r²SCAN+U and HSE06 run on MnVSb2O8 (Cmmm) finished: frequency of the highest polar LO mode = 802 1/cm